Fe (Cmcm, #63), substitutional Co (Co<sub>Fe</sub>), biaxial ε<sub>∥</sub> = +1.5% on (10-10), 12.5% Co by PW91 (remark: doubtful) → density of states within about 0.4 eV of the Fermi energy 1.520 states/eV per atom